DFT results

[r²SCAN+rVV10] Bi2 In6 Ni1 (No. 189) (remark: elastically unstable): second-order elastic constant C11 = 59.6 GPa, second-order elastic constant C12 = 71.3 GPa, second-order elastic constant C13 = 41.2 GPa, second-order elastic constant C33 = 70.2 GPa, second-order elastic constant C44 = 14.9 GPa
[r²SCAN+rVV10] C6H4AgN5 (No. 2): second-order elastic constant C45 = 3.2 GPa, second-order elastic constant C46 = 0.4 GPa, second-order elastic constant C56 = -3.2 GPa
[r²SCAN] Ga5 Rh1 Sc3 (No. 38): second-order elastic constant C44 = 64.0 GPa, second-order elastic constant C55 = 66.3 GPa, second-order elastic constant C66 = 58.5 GPa
[r²SCAN] ordered Ni3Ga0.5Al0.5 (No. 123): second-order elastic constant C11 = 273 GPa, second-order elastic constant C12 = 168 GPa, second-order elastic constant C13 = 168 GPa, second-order elastic constant C33 = 274 GPa, second-order elastic constant C44 = 144 GPa, second-order elastic constant C66 = 144 GPa
[r²SCAN] FeAl2B2 (P4/mbm): second-order elastic constant C11 = 457 GPa, second-order elastic constant C12 = 96.5 GPa, second-order elastic constant C13 = 77.6 GPa, second-order elastic constant C33 = 362 GPa, second-order elastic constant C44 = 93.1 GPa, second-order elastic constant C66 = 182 GPa
[r²SCAN] Ga1 Ge1 Pt2 Sr1 (No. 129) (remark: elastically unstable): second-order elastic constant C11 = 158 GPa, second-order elastic constant C12 = 65.0 GPa, second-order elastic constant C13 = 95.5 GPa, second-order elastic constant C33 = 143 GPa, second-order elastic constant C44 = 35.0 GPa, second-order elastic constant C66 = -3.9 GPa
[r²SCAN+rVV10] Rb2CeSc2Se6 (C2/m): second-order elastic constant C11 = 71.1 GPa, second-order elastic constant C12 = 23.4 GPa, second-order elastic constant C13 = 17.1 GPa, second-order elastic constant C22 = 72.3 GPa, second-order elastic constant C23 = 18.3 GPa, second-order elastic constant C33 = 53.2 GPa
[r²SCAN] Fe1 Ni3 (No. 65): second-order elastic constant C11 = 387 GPa, second-order elastic constant C12 = 161 GPa, second-order elastic constant C13 = 79.3 GPa, second-order elastic constant C22 = 295 GPa, second-order elastic constant C23 = 179 GPa, second-order elastic constant C33 = 355 GPa
[r²SCAN] Mg3 N6 Ta1 Zr2 (No. 12): second-order elastic constant C46 = 35.3 GPa
[r²SCAN] BaLaB12 (Fm-3m): second-order elastic constant C11 = 454 GPa, second-order elastic constant C12 = 23.4 GPa, second-order elastic constant C44 = 110 GPa
[r²SCAN+rVV10] C6H12CoN8O8 (No. 2): second-order elastic constant C45 = 4.4 GPa, second-order elastic constant C46 = 2.8 GPa, second-order elastic constant C56 = 0.8 GPa
[r²SCAN] B4 Ba1 O7 (No. 62): second-order elastic constant C44 = 133 GPa, second-order elastic constant C55 = 125 GPa, second-order elastic constant C66 = 142 GPa
[r²SCAN+rVV10] Au1 Ba1 Te3 Y1 (No. 11): second-order elastic constant C46 = -0.4 GPa
[r²SCAN+rVV10] Cr1 Ni2 Te3 (No. 11): second-order elastic constant C11 = 42.8 GPa, second-order elastic constant C12 = 21.6 GPa, second-order elastic constant C13 = 21.5 GPa, second-order elastic constant C22 = 86.1 GPa, second-order elastic constant C23 = 20.3 GPa, second-order elastic constant C33 = 74.8 GPa
[r²SCAN] Fe4 Ga1 Hf1 (No. 216): second-order elastic constant C11 = 166 GPa, second-order elastic constant C12 = 80.9 GPa, second-order elastic constant C44 = 90.4 GPa
[r²SCAN] Cu1 In1 S3 Sr1 (No. 11): second-order elastic constant C44 = 28.4 GPa, second-order elastic constant C55 = 32.2 GPa, second-order elastic constant C66 = 36.0 GPa, second-order elastic constant C15 = -3.4 GPa, second-order elastic constant C25 = 0.9 GPa, second-order elastic constant C35 = 3.7 GPa
[r²SCAN] IrAu8 (I4/mmm): second-order elastic constant C11 = 198 GPa, second-order elastic constant C12 = 149 GPa, second-order elastic constant C13 = 165 GPa, second-order elastic constant C33 = 181 GPa, second-order elastic constant C44 = 28.7 GPa, second-order elastic constant C66 = 8.8 GPa
[r²SCAN] LaPdAl6 (P4/mmm): second-order elastic constant C11 = 169 GPa, second-order elastic constant C12 = 31.9 GPa, second-order elastic constant C13 = 64.3 GPa, second-order elastic constant C33 = 156 GPa, second-order elastic constant C44 = 57.1 GPa, second-order elastic constant C66 = 43.2 GPa
[r²SCAN] B4 Mn3 W3 (No. 38): second-order elastic constant C44 = 179 GPa, second-order elastic constant C55 = 228 GPa, second-order elastic constant C66 = 260 GPa
[r²SCAN] LiPO3 (P21/c): second-order elastic constant C46 = 1.2 GPa
[r²SCAN] C2 O12 P2 Sn4 (No. 14): second-order elastic constant C46 = -6.1 GPa
[r²SCAN] ordered Sr0.5Ca0.5TiN2 (No. 99): second-order elastic constant C11 = 187 GPa, second-order elastic constant C12 = 172 GPa, second-order elastic constant C13 = 79.4 GPa, second-order elastic constant C33 = 210 GPa, second-order elastic constant C44 = 53.1 GPa, second-order elastic constant C66 = 131 GPa
[r²SCAN] CaPdPtSi2 (I-4m2): second-order elastic constant C11 = 190 GPa, second-order elastic constant C12 = 67.2 GPa, second-order elastic constant C13 = 97.6 GPa, second-order elastic constant C33 = 203 GPa, second-order elastic constant C44 = 60.9 GPa, second-order elastic constant C66 = 17.1 GPa
[r²SCAN+U+rVV10] F9 Mn2 O2 (No. 15): second-order elastic constant C11 = 77.6 GPa, second-order elastic constant C12 = 17.4 GPa, second-order elastic constant C13 = 22.3 GPa, second-order elastic constant C22 = 40.7 GPa, second-order elastic constant C23 = 26.3 GPa, second-order elastic constant C33 = 48.5 GPa